cubic RuAl (ruthenium monoaluminide) (Pm3̄m), (301) slab, unreconstructed, vicinal to Al-ended (100), second lowest-energy edge termination in PBEsol at midway chemical potentials, whose least coordinated atom is Al with 8 neighbours, with 0.5 fewer Al atoms per period than the crystal and its terraces would have by r²SCAN+rVV10 on rescaled PBEsol geometries (remark: not checked against measurements) => work function 4.08 eV